First-principles data

r²SCAN+rVV10 run on initially bare C-type (bixbyite) Y₂O₃(111) after HBr adsorption to a surface coverage of 9.3 per square nanometer, in-plane supercell area: 1.94 nm2 (remark: a rebuilt layer, which a real surface needn't reach; from a provisional projection) finished: mean ICOHP of the intact back bonds to Y before the modification (surface O bonded to 1 H of the added atoms) = -4.11 eV, mean ICOHP of the intact back bonds to Y after the modification (surface O bonded to 1 H of the added atoms) = -2.81 eV